DFT results

Compound	Symmetry	System	Theory	Remark	Result
CuReCl6	C2/m	-	r2SCAN+rVV10	-	volume 23.9 Å³ per atom
Ag4Mg5La	P4/mmm	-	DFT-r2SCAN	-	nearest neighbours (Mg–Ag) 2.86 Å; nearest neighbours (La–La) 3.32 Å
Ba2Ag3SnSb4	P-4m2	-	r2SCAN+rVV10	-	plasma frequency 4.33 eV; rms Fermi velocity 9.50 ×10⁵ m/s; resistivity times mean free path 26.9 ×10⁻¹⁶ Ω m²; lowest plasma frequency 0.78 eV; highest plasma frequency 5.27 eV; resistivity times mean free path along best axis 18.4 ×10⁻¹⁶ Ω m²
Ru3MoV2	P4/mmm	-	DFT-r2SCAN	-	nearest neighbours (V–Ru) 2.50 Å; nearest neighbours (Mo–Ru) 2.81 Å
NH4CaBr3	Pnma	-	r2SCAN + spin-orbit coupling	-	r2SCAN gap with the coupling 4.88 eV
Ir4RhMn	C2/m	-	DFT-r2SCAN	-	elastic constant (C46) -40.2 GPa
CuPt6Ni8	P-1	-	DFT-r2SCAN	-	nearest neighbours (Ni–Pt) 2.54 Å; nearest neighbours (Pt–Cu) 2.59 Å
ZnCuMn4N2	Amm2	-	DFT-r2SCAN	metallic, and in good metals electrons carry most of the heat	bulk over shear modulus 1.34; longitudinal sound speed 5.74 km/s; transverse sound speed 3.51 km/s; mean sound speed 3.88 km/s; Debye temperature 510 K; minimum lattice thermal conductivity 1.4 W/(m K)
Ta3W2Pd	P4/mmm	-	DFT-r2SCAN	-	formation energy -0.12 eV per atom
C17H18FeO	P1	Fe-57 Mossbauer data	r2SCAN+rVV10	-	mean isomer shift against α-iron 0.41 mm/s
NiNb6As2	P-62m	-	DFT-r2SCAN	-	field gradient Vzz (Ni) -2.80 ×10²¹ V/m²; field gradient's asymmetry (Ni) 0.00; quadrupole coupling size (Ni) 11.0 MHz; highest NQR line (Ni) 5.49 MHz; field gradient Vzz (As) 1.54 ×10²¹ V/m²; field gradient's asymmetry (As) 0.00
SrCuGaAl	R3m	-	DFT-r2SCAN	-	quadrupole coupling size (Cu) 11.1 MHz; highest NQR line (Cu) 5.56 MHz; field gradient Vzz (Ga) 2.13 ×10²¹ V/m²; field gradient's asymmetry (Ga) 0.00; quadrupole coupling size (Ga) 8.82 MHz; highest NQR line (Ga) 4.41 MHz
Os2La	P63/mmc	-	DFT-r2SCAN	-	interband ε2 (3 eV) 21; interband ε2 (5 eV) 11
Be4LiP3	R-3m	-	r2SCAN shifted to the HSE06 gap	-	refractive index at 589 nm (across c) 3.17; refractive index at 589 nm (along c) 3.27
MoCu2O5	C2/m	-	DFT-r2SCAN	-	calculated least direct gap 1.07 eV
Cs2Tl3NpO6	C2/m	-	DFT-HSE06	-	calculated least direct gap 2.42 eV; calculated band gap with spin-orbit coupling 2.18 eV; calculated least direct gap with spin-orbit coupling 2.18 eV